Simulation summary

compound, space group, system, functional, remark, result
tetragonal CaAg2Ge2, I4/mmm, r²SCAN geometry, LAK, -, Fermi velocity averaged over the Fermi surface 9.28 ×10⁵ m/s
gaseous Sc(OMe), -, name: methoxoscandium, CCSD(T)//ωB97X-D3(BJ), not checked against measurements; spin-contaminated, adiabatic ionization potential 6.55 eV; EA_v 0.10 eV; EA (adiabatic) 0.28 eV
fcc-Rh(111)/F/fcc-Rh(111) with an interfacial F areal density of 3.6 nm⁻², -, "stacking from bottom to top, close-packed rows parallel, leads aligned", LDA + Landauer transport, the same calculation in r2SCAN missed its lab check on sharp joins of pure metals; an idealized interface; its magnetic state is unsure, specific resistance 0.166 fΩ m²; mean electron reflectance 26.5 %; Landauer conductance per unit cross-sectional area 1.595 ×10¹⁵ S/m²
amorphous-phase InGaZnO4, -, "In atom (bonded to 5 O; 3.17 Å from the defect) at an O vacancy holding one H (charge -1; as H on metal; the missing O was bonded to 1 In, 1 Ga and 1 Zn; nearest metals Zn at 2.0 Å, In at 2.1 Å, Ga at 2.2 Å, Ga at 2.6 Å and Ga at 2.9 Å)", DFT (r2SCAN), "not checked against measurements; a learned potential made the glass; it may ionize in a larger cell; metals trap two of the electrons, and in HSE06 such forms are almost never as stable as charge +1; without the cell's charged background, about 0.2 eV higher per unit of positive charge; with the core hole its sign may differ", "initial-state In 1s binding energy relative to the average for indium in the defect-free film -0.24 eV; ΔE_B(In 1s, initial state) with respect to the same site in the defect-free cell -0.01 eV"
O vacancy with added F near the interface of SiO2 on Si0.75Ge0.25(001) strained to Si, -, distance from interface 1 into the amorphous SiO2: 1.8 Å, hybrid DFT (HSE06), one site in one model; its depth differs with its charge; not checked against measurements, "energy cost of removing the bound F as a free atom with the Fermi energy at the valence band edge E_v of Si0.75Ge0.25 4.85 eV; fluorine binding energy referenced to the isolated atom (Fermi energy at the center of the Si0.75Ge0.25 bandgap, positive if favorable) 4.39 eV"
gaseous CuCl, -, name: copper monochloride, B2GP-PLYP-D3(BJ)//ωB97X-D3(BJ), not checked against measurements, adiabatic ionization potential 10.12 eV; EA_v 1.29 eV; EA (adiabatic) 1.33 eV; VDE (anion) 1.46 eV
"hydroxylated α-Al2O3(0001), with 15.3 bridging OH per nm²", -, "Mo atom (in Cl3HMoO; bonded to O and 3 Cl, and to O of the surface) of the adsorbed product of the step O-MoCl4* + H2O → O-MoCl3(OH)* + HCl (earlier: MoCl5 binds at O-H and loses Cl as HCl), coverage 0.73 per nm²", r2SCAN on r2SCAN+rVV10 geometries, "the product may have lower forms; less sure, as electrons probably drifted into a level that the hole pulls down", "Q_Bader of Mo (final state, incl. core-hole charge) 1.99 e; local spin moment of Mo in the presence of the core hole 0.86 μB; screening electrons gained by the adsorbate with the core hole (Bader count, which overstates charge transfer) 0.47"
"TaCl5 on O-terminated TiN(111), with 1 ML O in the next-layer N sites and 1/3 of the O atoms capped by H", -, "non-dissociative adsorption, θ = 1.08 nm⁻²", r2SCAN+rVV10, not checked against measurements; an idealized termination; a bond of the surface opens, adsorption energy E_ads (negative = exothermic) -1.10 eV
V_O–2F complex near the interface of a-Al2O3 on a-InGaZn4O7, -, distance from interface 2 into the amorphous InGaZn4O7: 0.2 Å, hybrid DFT (HSE06), one site in one model; a lower structure may be missing; not checked against measurements, "energy required to remove 2 F as free atoms, with E_F at the VBM of amorphous InGaZn4O7 5.05 eV; binding energy against dissociation into 2 free F atoms (positive = bound), at E_F = E_V + E_g/2 of amorphous InGaZn4O7 7.52 eV"
one Cl2 molecule on free-standing monolayer h-BN with a six-atom hole (one ring) whose 6 rim atoms each carry one H, -, -, HSE06-D3(BJ) on r2SCAN+rVV10 geometries, r2SCAN+rVV10 missed its lab check on the few such cases measured; the molecule can also react with the sheet, energy of physisorption (negative if energetically favourable) -0.220 eV
bare (111) face of copper, -, "reaction HfCp(NMe2)3 → Hf(C5H5)(NMe2)2* + NMe2* (HfCp(NMe2)3 = (cyclopentadienyl)tris(dimethylamido)hafnium) at a full inhibitor layer of 3-hexyne (bound by hexyne → C6H9* + ½ H2; 2.7 per nm²), 1.48 nm² surface unit cell, gas-phase pressure of 10 Pa", transition-state theory on r2SCAN+rVV10, "not checked against measurements; from a constrained structure, not a true saddle; with estimated vibrations", "log10 of the attempt frequency for reaction from the adsorbed state in s⁻¹ at 250 °C 9.8; log10 of the surface reaction rate constant relative to the adsorbed state, k in s⁻¹, T = 250 °C -19.7"
monoclinic HfO2, -, "N replacing O, 3-coordinate O site, mean O–Hf bond length 2.08 Å, spin-only moments 1 μB (charge +6) and 0 μB (charge +5), charge +5 in a higher-lying local minimum", hybrid DFT (HSE06), "it has rearranged away from the named sites; an unsure charge correction; other motions may carry the capture; from an extrapolated curve; such barriers missed their lab check, and real ones can be far lower", Marcus barrier for conduction-band electron capture by the +6 charge state 1.78 eV
"Si(100)(2×1)-H, one H atop each dimer atom", -, "etch step (*Si)2(*SiH)SiF + H2O2(g) → (*Si)(*SiH)SiF(OH) + *Si(OH) (H2O2 breaking the Si-Si back bond), surface unit cell of 1.18 nm²", rev-vdW-DF2//r2SCAN+rVV10, not checked against measurements, E_ads of the reactant prior to reaction (more negative = stronger binding) -0.35 eV; product energy with respect to the separated reactants -4.27 eV
"freestanding (001)-oriented Hf0.5Zr0.5O2 thin film 6 cation layers thick, cut from the ferroelectric orthorhombic Pca2_1 phase", -, "polar axis c, Hf and Zr in alternate planes, with 1 × (O²⁻ added on the positive face and O²⁻ taken off on the negative face) per 26 Å² cell, faces named by its polarization as cut", r2SCAN+rVV10, "not checked against measurements; the film left that phase as it relaxed, and what it became depends on the search", average bond distance in metal layer 1 counting from the positively polarised surface 2.062 Å; average bond distance in metal layer 2 counting from the positively polarised surface 2.122 Å; average bond distance in metal layer 3 counting from the positively polarised surface 2.128 Å; average bond distance in metal layer 4 counting from the positively polarised surface 2.128 Å; average bond distance in metal layer 5 counting from the positively polarised surface 2.122 Å; average bond distance in metal layer 6 counting from the positively polarised surface 2.062 Å
adatom of H on the S face on free-standing monolayer MoSSe (Janus 2H), -, -, r2SCAN+rVV10, not checked against measurements, binding energy of the free neutral atom to the sheet (positive if bound) 0.83 eV
"aqueous conversion of [In(C3H2O4)2(H2O)2]⁻ (octahedral, singlet, ligand bound by 4 carboxyl O) to [In(C3H2O4)(C3H3O4)(OH)(H2O)2]⁻ (octahedral, singlet, ligand bound by 3 carboxyl O, protonated at carboxyl O)", -, "balanced by liquid water; ligand, in any protonation state: malonate", PBE0-D3(BJ)/SMD//B3LYP-D4 with no outer waters, not checked against measurements; a structure keeps a stray imaginary mode, ΔG° at 25 °C 27.3 kJ/mol
neutral O atom interacting with a neutral Xe atom in vacuum, -, "lowest-energy state found, zero impact parameter, as a function of c.m. collision energy", scalar-relativistic LDA, not checked against measurements, distance of closest approach at 1000 eV 0.4747 Å; distance of closest approach at 3000 eV 0.3087 Å
bare RuAl(110) surface, -, "Cl atom (bonded to Mo, and to Al and 2 Ru of the surface) of intact adsorbed MoO2Cl2, at a coverage of 1.00/nm²", r2SCAN+rVV10, "partly dissociated, with a bond stretched by over 18%; at best metastable, as a reacted form is lower", bond distance R(Cl–Mo) 2.78 Å; distance from adsorbate Cl to the bonded surface Al atom 2.46 Å; shortest Cl–Ru bond length to the surface 2.56 Å; length of the longest bond from chlorine to surface ruthenium 2.68 Å; height h above the top non-H atom of the adsorbate-free slab 2.0 Å
"(OH + H)/GaN(10-10) at full coverage (one OH atop each surface Ga, one H atop each surface N)", -, "band of the bend of NH bonded to three Ga (the higher in wavenumber of 2 such; 10 modes per cell), 1.0 nm² supercell", rev-vdW-DF2, -, harmonic vibrational frequency (intensity-weighted average) 966 cm⁻¹
"amorphous multicomponent oxide with In, Ga and Zn cations in a mole ratio of 5:1:3", -, "O atom (bonded to 3 In and 1 Zn; to 3 In without the defect; 3.92 Å from the defect) at an O vacancy (charge 0; the missing O was bonded to 2 In, 1 Ga and 1 Zn; nearest metals Ga at 1.8 Å, In at 2.1 Å, In at 2.1 Å, Zn at 2.5 Å and Ga at 3.5 Å)", DFT (r2SCAN), such values missed their lab check; a learned potential made the glass, ¹⁷O NMR quadrupolar coupling parameter C_Q -2.50 MHz; asymmetry parameter of the nuclear quadrupole interaction 0.86
aqueous-phase Si–N bond scission via acidic hydrolysis with H3O⁺ at the Si(NH2)2-NH site of a Si(NH2)2NH(SiH2NH)2 ring cluster representing silicon nitride, -, "3 additional explicit H₂O, etchant at 1 mol L⁻¹, associative reaction path", r2SCAN-D4/SMD//B3LYP-D4, this method missed its lab check, "relative Gibbs energy of intermediate 3 (adduct, 25 °C, separated reactants = 0) -59.7 kJ/mol; Gibbs free energy of the fourth intermediate (adduct) relative to the separated reactants at 25 °C -4.9 kJ/mol; Gibbs free energy of the fifth intermediate (adduct) relative to the separated reactants at 25 °C -18.0 kJ/mol; ΔG(TS6, Si–N cleavage) vs. separated reactants at 25 °C -14.7 kJ/mol; ΔG(separated reactants → product complex) at 25 °C -116.9 kJ/mol"
CCHCH2CCCHCHC* dissociation into CCHCH2CC* and CHCHC* on Ru(0001), -, -, RPBE//rev-vdW-DF2, not checked against measurements, reaction energy with each species adsorbed separately 0.13 eV
gaseous CrMe2, -, name: dimethylchromium, ωB97M-V//ωB97X-D3(BJ), not checked against measurements; spin-contaminated, vertical ionization energy 7.86 eV; EA_v 0.31 eV
rhombohedral LaAlO3, R-3c, "vacancy of La next to a vacancy of O, charge -1, atom: Al with 5 O at 1.78 to 1.88 Å, 2.1 Å from the defect", r2SCAN ΔSCF, "such values missed their lab check, which had only other elements", ΔE_B(Al 2p) relative to the perfect crystal 0.01 eV; initial-state contribution to the Al 2p core-level shift relative to the perfect crystal 0.02 eV; final-state contribution to the Al 2p core-level shift relative to the perfect crystal -0.01 eV